When CsRhTe2 (R-3m) is calculated with r2SCAN+rVV10 shifted to the HSE06 gap, the calculated blueshift of the absorption onset from the bandgap is 0.04 eV, the E_onset (direct absorption, α = 10/μm) is 1.61 eV, the direct-transition absorption coefficient α(589 nm) is 49 per μm and the photovoltaic efficiency limit of a 0.5 μm film from direct optical transitions is 31.5 %. When CrAlIn2S6 (C2/c) is calculated with r2SCAN shifted to the HSE06 gap, the calculated blueshift of the absorption onset from the bandgap is 0.35 eV, the E_onset (direct absorption, α = 10/μm) is 2.93 eV, the direct-transition absorption coefficient α(589 nm) is 0.00 per μm and the photovoltaic efficiency limit of a 0.5 μm film from direct optical transitions is 10.8 %. When RuBr2Cl2 (Cmmm) is calculated with r2SCAN+rVV10 shifted to the HSE06 gap, the calculated blueshift of the absorption onset from the bandgap is 0.23 eV, the E_onset (direct absorption, α = 10/μm) is 2.49 eV, the direct-transition absorption coefficient α(589 nm) is 2.1 per μm and the photovoltaic efficiency limit of a 0.5 μm film from direct optical transitions is 18.4 %. When CsGa3 (I-4m2) is calculated with r2SCAN shifted to the HSE06 gap, the calculated blueshift of the absorption onset from the bandgap is 0.26 eV, the E_onset (direct absorption, α = 10/μm) is 0.92 eV, the direct-transition absorption coefficient α(589 nm) is 55 per μm and the photovoltaic efficiency limit of a 0.5 μm film from direct optical transitions is 11.3 %. We ran r2SCAN+rVV10 shifted to the HSE06 gap on NiPS (Pbcn) and found that its calculated blueshift of the absorption onset from the bandgap is 0.30 eV, its E_onset (direct absorption, α = 10/μm) is 2.55 eV, its direct-transition absorption coefficient α(589 nm) is 0.35 per μm and its photovoltaic efficiency limit of a 0.5 μm film from direct optical transitions is 16.2 %. We ran r2SCAN+rVV10 shifted to the HSE06 gap on 1T-ZrSe2 and found that its calculated blueshift of the absorption onset from the bandgap is 0.89 eV, its E_onset (direct absorption, α = 10/μm) is 1.97 eV, its direct-transition absorption coefficient α(589 nm) is 21 per μm and its photovoltaic efficiency limit of a 0.5 μm film from direct optical transitions is 10.9 %. When Na5OsO4N (Cmcm) is calculated with r2SCAN shifted to the HSE06 gap, the calculated blueshift of the absorption onset from the bandgap is 0.25 eV, the E_onset (direct absorption, α = 10/μm) is 5.16 eV, the direct-transition absorption coefficient α(589 nm) is 0.00 per μm and the photovoltaic efficiency limit of a 0.5 μm film from direct optical transitions is 7.1 %. We ran r2SCAN+rVV10 shifted to the HSE06 gap on Rb2UTe2Se (C2/m) and found that its calculated blueshift of the absorption onset from the bandgap is 0.03 eV, its E_onset (direct absorption, α = 10/μm) is 2.02 eV, its direct-transition absorption coefficient α(589 nm) is 75 per μm and its photovoltaic efficiency limit of a 0.5 μm film from direct optical transitions is 21.0 %. We ran r2SCAN+rVV10 shifted to the HSE06 gap on orthorhombic Sb2S3 and found that its calculated blueshift of the absorption onset from the bandgap is 0.15 eV, its E_onset (direct absorption, α = 10/μm) is 2.42 eV, its direct-transition absorption coefficient α(589 nm) is 5.8 per μm and its photovoltaic efficiency limit of a 0.5 μm film from direct optical transitions is 21.1 %. We ran r2SCAN+rVV10 shifted to the HSE06 gap on BaPaZnP3 (P21/m) and found that its calculated blueshift of the absorption onset from the bandgap is 0.27 eV, its E_onset (direct absorption, α = 10/μm) is 1.90 eV, its direct-transition absorption coefficient α(589 nm) is 28 per μm and its photovoltaic efficiency limit of a 0.5 μm film from direct optical transitions is 24.9 %. When GaSiS3 (P-31m) is calculated with r2SCAN+rVV10 shifted to the HSE06 gap, the calculated blueshift of the absorption onset from the bandgap is 0.43 eV, the E_onset (direct absorption, α = 10/μm) is 2.75 eV, the direct-transition absorption coefficient α(589 nm) is 0.00 per μm and the photovoltaic efficiency limit of a 0.5 μm film from direct optical transitions is 7.8 %. When CuMgP (P63mc) is calculated with r2SCAN shifted to the HSE06 gap, the calculated blueshift of the absorption onset from the bandgap is 0.37 eV, the E_onset (direct absorption, α = 10/μm) is 2.41 eV, the direct-transition absorption coefficient α(589 nm) is 4.8 per μm and the photovoltaic efficiency limit of a 0.5 μm film from direct optical transitions is 21.8 %. When Ag2BaGeTeS3 (P1) is calculated with r2SCAN+rVV10 shifted to the HSE06 gap, the calculated blueshift of the absorption onset from the bandgap is 1.03 eV, the E_onset (direct absorption, α = 10/μm) is 2.95 eV, the direct-transition absorption coefficient α(589 nm) is 0.51 per μm and the photovoltaic efficiency limit of a 0.5 μm film from direct optical transitions is 13.2 %. When Ba2Li2SbP (P-6m2) is calculated with r2SCAN+rVV10 shifted to the HSE06 gap, the calculated blueshift of the absorption onset from the bandgap is 0.26 eV, the E_onset (direct absorption, α = 10/μm) is 2.09 eV, the direct-transition absorption coefficient α(589 nm) is 11 per μm and the photovoltaic efficiency limit of a 0.5 μm film from direct optical transitions is 24.2 %. We ran r2SCAN+rVV10 shifted to the HSE06 gap on Fr2S3 (Cmc21) and found that its calculated blueshift of the absorption onset from the bandgap is 0.22 eV, its E_onset (direct absorption, α = 10/μm) is 3.93 eV, its direct-transition absorption coefficient α(589 nm) is 0.00 per μm and its photovoltaic efficiency limit of a 0.5 μm film from direct optical transitions is 10.1 %. When Rb2CaCd2Te4 (C2/m) is calculated with r2SCAN+rVV10 shifted to the HSE06 gap, the calculated blueshift of the absorption onset from the bandgap is 0.17 eV, the E_onset (direct absorption, α = 10/μm) is 3.43 eV, the direct-transition absorption coefficient α(589 nm) is 0.00 per μm and the photovoltaic efficiency limit of a 0.5 μm film from direct optical transitions is 15.3 %. We ran r2SCAN+U+rVV10 shifted to the HSE06 gap on Tl2AgVBr6 (P-1) and found that its calculated blueshift of the absorption onset from the bandgap is 0.09 eV, its E_onset (direct absorption, α = 10/μm) is 3.42 eV, its direct-transition absorption coefficient α(589 nm) is 0.00 per μm and its photovoltaic efficiency limit of a 0.5 μm film from direct optical transitions is 14.2 %. We ran r2SCAN+rVV10 shifted to the HSE06 gap on RbAuSeS2 (C2/c) and found that its calculated blueshift of the absorption onset from the bandgap is 0.27 eV, its E_onset (direct absorption, α = 10/μm) is 2.78 eV, its direct-transition absorption coefficient α(589 nm) is 0.00 per μm and its photovoltaic efficiency limit of a 0.5 μm film from direct optical transitions is 9.3 %. When Fr2P3 (Fmmm) is calculated with r2SCAN+rVV10 shifted to the HSE06 gap, the calculated blueshift of the absorption onset from the bandgap is 0.47 eV, the E_onset (direct absorption, α = 10/μm) is 2.02 eV, the direct-transition absorption coefficient α(589 nm) is 19 per μm and the photovoltaic efficiency limit of a 0.5 μm film from direct optical transitions is 20.7 %. When Ni2Fe3WP6O24 (R3) is calculated with r2SCAN+U shifted to the HSE06 gap, the calculated blueshift of the absorption onset from the bandgap is 0.20 eV, the E_onset (direct absorption, α = 10/μm) is 3.34 eV, the direct-transition absorption coefficient α(589 nm) is 0.53 per μm and the photovoltaic efficiency limit of a 0.5 μm film from direct optical transitions is 8.5 %. When VAg5O4F2 (Amm2) is calculated with r2SCAN shifted to the HSE06 gap, the calculated blueshift of the absorption onset from the bandgap is 0.86 eV, the E_onset (direct absorption, α = 10/μm) is 3.29 eV, the direct-transition absorption coefficient α(589 nm) is 0.00 per μm and the photovoltaic efficiency limit of a 0.5 μm film from direct optical transitions is 4.9 %. We ran r2SCAN+rVV10 shifted to the HSE06 gap on Au2BaSiSe4 (I222) and found that its calculated blueshift of the absorption onset from the bandgap is 1.15 eV, its E_onset (direct absorption, α = 10/μm) is 3.06 eV, its direct-transition absorption coefficient α(589 nm) is 0.42 per μm and its photovoltaic efficiency limit of a 0.5 μm film from direct optical transitions is 11.5 %. We ran r2SCAN shifted to the HSE06 gap on Ag3KO2 (Ibam) and found that its calculated blueshift of the absorption onset from the bandgap is 0.89 eV, its E_onset (direct absorption, α = 10/μm) is 3.42 eV, its direct-transition absorption coefficient α(589 nm) is 0.24 per μm and its photovoltaic efficiency limit of a 0.5 μm film from direct optical transitions is 10.1 %. We ran r2SCAN+U shifted to the HSE06 gap on Fe4OF7 (Cm) and found that its calculated blueshift of the absorption onset from the bandgap is 0.41 eV, its E_onset (direct absorption, α = 10/μm) is 3.29 eV, its direct-transition absorption coefficient α(589 nm) is 0.00 per μm and its photovoltaic efficiency limit of a 0.5 μm film from direct optical transitions is 6.6 %. When Cu2K2GeS4 (P2/c) is calculated with r2SCAN shifted to the HSE06 gap, the calculated blueshift of the absorption onset from the bandgap is 0.12 eV, the E_onset (direct absorption, α = 10/μm) is 3.17 eV, the direct-transition absorption coefficient α(589 nm) is 0.00 per μm and the photovoltaic efficiency limit of a 0.5 μm film from direct optical transitions is 7.8 %. We ran r2SCAN+U shifted to the HSE06 gap on PbVWO6 (C2) and found that its calculated blueshift of the absorption onset from the bandgap is 0.24 eV, its E_onset (direct absorption, α = 10/μm) is 2.77 eV, its direct-transition absorption coefficient α(589 nm) is 0.00 per μm and its photovoltaic efficiency limit of a 0.5 μm film from direct optical transitions is 8.9 %. We ran r2SCAN shifted to the HSE06 gap on Hg3Na2S4 (Pbca) and found that its calculated blueshift of the absorption onset from the bandgap is 0.06 eV, its E_onset (direct absorption, α = 10/μm) is 3.04 eV, its direct-transition absorption coefficient α(589 nm) is 0.00 per μm and its photovoltaic efficiency limit of a 0.5 μm film from direct optical transitions is 16.0 %. We ran r2SCAN+rVV10 shifted to the HSE06 gap on RbCeTeSe (R3m) and found that its calculated blueshift of the absorption onset from the bandgap is 0.12 eV, its E_onset (direct absorption, α = 10/μm) is 3.89 eV, its direct-transition absorption coefficient α(589 nm) is 0.00 per μm and its photovoltaic efficiency limit of a 0.5 μm film from direct optical transitions is 7.2 %. We ran r2SCAN shifted to the HSE06 gap on Ba4AcIr3O12 (C2/m) and found that its calculated blueshift of the absorption onset from the bandgap is 0.04 eV, its E_onset (direct absorption, α = 10/μm) is 1.40 eV, its direct-transition absorption coefficient α(589 nm) is 12 per μm and its photovoltaic efficiency limit of a 0.5 μm film from direct optical transitions is 32.3 %. We ran r2SCAN shifted to the HSE06 gap with spin–orbit coupling on SnPbRb2Br6 (P21/c) and found that its calculated blueshift of the absorption onset from the bandgap is 0.19 eV, its E_onset (direct absorption, α = 10/μm) is 2.68 eV, its direct-transition absorption coefficient α(589 nm) is 3.6 per μm and its photovoltaic efficiency limit of a 0.5 μm film from direct optical transitions is 25.8 %. When TaO2 (P21/c) is calculated with r2SCAN shifted to the HSE06 gap, the calculated blueshift of the absorption onset from the bandgap is 0.45 eV, the E_onset (direct absorption, α = 10/μm) is 1.66 eV, the direct-transition absorption coefficient α(589 nm) is 35 per μm and the photovoltaic efficiency limit of a 0.5 μm film from direct optical transitions is 19.3 %. When Rh5FrS8 (C2/m) is calculated with r2SCAN shifted to the HSE06 gap, the calculated blueshift of the absorption onset from the bandgap is 0.33 eV, the E_onset (direct absorption, α = 10/μm) is 1.86 eV, the direct-transition absorption coefficient α(589 nm) is 22 per μm and the photovoltaic efficiency limit of a 0.5 μm film from direct optical transitions is 21.8 %.